First-principles data

r2SCAN+D3(BJ) predicts that rhombohedral CIN in R3m, no. 160 (pressurized to 2 GPa) has a volume of 22.0 Å³/atom.

SevenNet-l3i5 (machine-learned potential) predicts that rhombohedral Zr2Fe3Ni in R-3m, no. 166 (remark: not the ground state) has a volume of 14.4 Å³/atom.